DFT results

Calculations on Cs<sub>2</sub>NaFe(CN)<sub>6</sub> (dicesium sodium ferricyanide) (space group #14) with r2SCAN meta-GGA yield an elastic constant (C11) of 25.3 GPa, an elastic constant (C12) of 19.1 GPa, an elastic constant (C13) of 13.6 GPa, an elastic constant (C22) of 30.0 GPa, an elastic constant (C23) of 12.7 GPa and an elastic constant (C33) of 42.3 GPa.
With r2SCAN meta-GGA, we obtain for BaPdCu intermetallic (space group #187) a mean Bader charge (Ba) of 1.26 e, a mean Bader charge (Pd) of -0.92 e and a mean Bader charge (Cu) of -0.34 e.
With r2SCAN meta-GGA, we obtain for La<sub>2</sub>MgAl<sub>2</sub> intermetallic (space group #65) a nearest neighbours (Al–Al) of 2.68 Å, a nearest neighbours (Mg–Al) of 3.20 Å and a nearest neighbours (La–Al) of 3.26 Å.
With r2SCAN meta-GGA, we obtain for K<sub>2</sub>CuP<sub>2</sub>O<sub>7</sub> (space group #113) a shear modulus of 30.3 GPa, a Young's modulus of 76.4 GPa, a Poisson ratio of 0.26, a density of 2.94 g/cm³, a hydrostatic bulk modulus of 47.6 GPa and a universal anisotropy index of 1.1.
Calculations on Ca3PN (space group Pnma) with r2SCAN meta-GGA yield an electron mass (along b) of 0.38 m_e, an electron mass (along a) of 0.71 m_e and an electron mass (along c) of 0.90 m_e.
Calculations on tetragonal Ti4IrBi2 (space group I4/mcm) with r2SCAN meta-GGA yield a volume of 20.5 Å³/atom.
Calculations on Sc2MgHfAs4 (space group P2/m) with r2SCAN meta-GGA yield a nearest neighbours (Hf–As) of 2.71 Å, a nearest neighbours (Sc–As) of 2.72 Å and a nearest neighbours (Mg–As) of 2.74 Å.
With r2SCAN meta-GGA, we obtain for Ca<sub>4</sub>PdGa<sub>3</sub> intermetallic (space group #25) a bulk modulus of 41 GPa.
With r2SCAN+U, we obtain for CaInCr<sub>2</sub>O<sub>8</sub> (calcium indium chromium oxide) (space group #119) an electrons per atom (filled shells, In 5s) of 0.6, a band centre from the valence band top (filled shells, In 5s) of -5.96 eV, an electrons per atom (filled shells, In 5p) of 0.7, a band centre from the valence band top (filled shells, In 5p) of -5.58 eV, an electrons per atom (filled shells, Cr 3d) of 3.9 and a band centre from the valence band top (filled shells, Cr 3d) of -5.33 eV.
Calculations on AcCuIO<sub>6</sub> (space group #5) with r2SCAN meta-GGA yield an energy above hull of 0.0 meV/atom, a cohesive energy of 4.33 eV/atom, a density of 6.67 g/cm³ and a formation energy with spin-orbit coupling of -1.457 eV/atom.
Calculations on Ba8SrGa2 (space group C2/m) with r2SCAN meta-GGA yield a plasma frequency of 1.21 eV, a rms Fermi velocity of 2.02 ×10⁵ m/s, a resistivity times mean free path of 74.4 ×10⁻¹⁶ Ω m², a lowest plasma frequency of 0.87 eV, a highest plasma frequency of 1.39 eV and a resistivity times mean free path along best axis of 58.7 ×10⁻¹⁶ Ω m².
Calculations on Fe6Ge2C (space group P4/mmm) with r2SCAN meta-GGA yield a magnetisation of 0.65 T and a spin polarisation at Fermi level of 18 %.